First-principles data

When PrAu2Al2 intermetallic [P4/nmm, #129] is calculated with r²SCAN, the mean Pr Bader volume is 21.1 Å³, the mean Au Bader volume is 31.6 Å³ and the mean Al Bader volume is 8.8 Å³.
We ran r²SCAN on half-Heusler TbNiSb [F-43m] and found that its mean Tb Bader volume is 17.1 Å³, its mean Ni Bader volume is 16.4 Å³ and its mean Sb Bader volume is 30.0 Å³.
When Sr2CuSe3O9 [P-1, #2] is calculated with r²SCAN, the mean Sr Bader volume is 17.1 Å³, the mean Cu Bader volume is 9.8 Å³, the mean Se Bader volume is 15.6 Å³ and the mean O Bader volume is 14.8 Å³.
We ran r²SCAN on Mg6HfS8 [Fm-3m] and found that its mean Mg Bader volume is 5.7 Å³, its mean Hf Bader volume is 11.8 Å³ and its mean S Bader volume is 29.7 Å³.
We ran r²SCAN on the vanadium iron boride V3Fe5B2 [P4/mbm, #127] and found that its mean V Bader volume is 9.4 Å³, its mean Fe Bader volume is 11.4 Å³ and its mean B Bader volume is 7.9 Å³.
We ran r2SCAN+rVV10 on ordered Ba0.5Sr1.5Pd [C2/m, #12] and found that its mean Ba Bader volume is 37.1 Å³, its mean Sr Bader volume is 37.9 Å³ and its mean Pd Bader volume is 37.6 Å³.
We ran r2SCAN+rVV10 on RbNa2Tl3I6 [C2/m] and found that its mean Rb Bader volume is 28.5 Å³, its mean Na Bader volume is 10.8 Å³, its mean Tl Bader volume is 34.3 Å³ and its mean I Bader volume is 54.7 Å³.
We ran r2SCAN+rVV10 on C12H20Cl2ORuS [P-1, #2] and found that its mean Ru Bader volume is 14.1 Å³, its mean H Bader volume is 6.2 Å³, its mean C Bader volume is 9.5 Å³, its mean O Bader volume is 17.6 Å³, its mean S Bader volume is 10.5 Å³ and its mean Cl Bader volume is 31.0 Å³.
When Sc2SiO4(CO3) [P-1] is calculated with r²SCAN, the mean Sc Bader volume is 8.5 Å³, the mean Si Bader volume is 2.8 Å³, the mean C Bader volume is 2.6 Å³ and the mean O Bader volume is 12.7 Å³.
We ran r²SCAN on TcCsH2F8 [P-1, #2] and found that its mean Cs Bader volume is 35.1 Å³, its mean Tc Bader volume is 9.3 Å³, its mean H Bader volume is 1.1 Å³ and its mean F Bader volume is 16.7 Å³.
We ran r²SCAN on VNiPt6 [P4/mmm] and found that its mean V Bader volume is 8.9 Å³, its mean Ni Bader volume is 10.2 Å³ and its mean Pt Bader volume is 16.2 Å³.
We ran r²SCAN on CaY2Pd3Al3 intermetallic [Amm2, #38] and found that its mean Ca Bader volume is 13.2 Å³, its mean Y Bader volume is 15.7 Å³, its mean Pd Bader volume is 29.8 Å³ and its mean Al Bader volume is 15.2 Å³.
When PaO2F [P3m1, #156] is calculated with r²SCAN, the mean Pa Bader volume is 15.3 Å³, the mean O Bader volume is 15.1 Å³ and the mean F Bader volume is 11.8 Å³.
When BiLa4As2P [P2/m, #10] is calculated with r2SCAN+rVV10, the mean La Bader volume is 23.4 Å³, the mean Bi Bader volume is 42.7 Å³, the mean As Bader volume is 36.5 Å³ and the mean P Bader volume is 35.7 Å³.
We ran r²SCAN on the tantalum ruthenium arsenide TaRuAs [F-43m, #216] and found that its mean Ta Bader volume is 14.8 Å³, its mean Ru Bader volume is 18.2 Å³ and its mean As Bader volume is 19.2 Å³.
When TaGe2 [P6222] is calculated with r²SCAN, the mean Ta Bader volume is 14.8 Å³ and the mean Ge Bader volume is 16.7 Å³.
When SrTeCl6 [R-3, #148] is calculated with r2SCAN+rVV10, the mean Sr Bader volume is 19.4 Å³, the mean Te Bader volume is 17.0 Å³ and the mean Cl Bader volume is 32.0 Å³.
When HfPt4Al3 intermetallic [R-3m, #166] is calculated with r²SCAN, the mean Hf Bader volume is 13.2 Å³, the mean Pt Bader volume is 24.1 Å³ and the mean Al Bader volume is 5.1 Å³.
When the strontium palladium zinc phosphide Sr2Pd7ZnP3 [I-4m2, #119] is calculated with r²SCAN, the mean Sr Bader volume is 16.8 Å³, the mean Pd Bader volume is 18.4 Å³, the mean Zn Bader volume is 12.0 Å³ and the mean P Bader volume is 17.6 Å³.
We ran r²SCAN on SrMo2O4(PO4)2 [P21/c] and found that its mean Sr Bader volume is 17.8 Å³, its mean Mo Bader volume is 8.9 Å³, its mean P Bader volume is 2.7 Å³ and its mean O Bader volume is 15.3 Å³.
When CrDy6Si2S14 [P1, #1] is calculated with r²SCAN, the mean Dy Bader volume is 15.6 Å³, the mean Cr Bader volume is 10.8 Å³, the mean Si Bader volume is 5.3 Å³ and the mean S Bader volume is 25.6 Å³.
When AlB2-type ScB2 is calculated with r²SCAN, the mean Sc Bader volume is 9.3 Å³ and the mean B Bader volume is 10.4 Å³.
When the lanthanum scandium palladium silicide LaScPd5Si2 [P4/mmm, #123] is calculated with r²SCAN, the mean La Bader volume is 18.3 Å³, the mean Sc Bader volume is 11.9 Å³, the mean Pd Bader volume is 19.2 Å³ and the mean Si Bader volume is 14.6 Å³.
When ordered Ta0.375Nb0.625 [P4/mmm, #123] is calculated with r²SCAN, the mean Ta Bader volume is 19.0 Å³ and the mean Nb Bader volume is 17.5 Å³.